DFT results

Compound & Space group & Case & Functional & Remark & Result \\
\hline
Al7BN8 & Cm & interstitial Zn, an ordered alloy, with the pure elements as reservoirs & hybrid DFT (HSE06) & a lower state may be missing; not checked against measurements & formation energy (E$_{F}$ = E$_{g}$/2) 3.43 eV; stable charge state q at midgap E$_{F}$ 2 e; formation energy at the VBM for charge state +2 -1.63 eV; formation energy at the VBM for charge state 0 4.64 eV \\
rhombohedral lanthanum aluminum oxide & R-3c & point defect Si$_{Al}$, Δμ$_{i}$ = 0 for all elements, relative to the elemental phases & rev-vdW-DF2 with HSE06 band edges & not checked against measurements & formation energy (E$_{F}$ = E$_{g}$/2) 0.82 eV; stable charge state q at midgap E$_{F}$ 1 e \\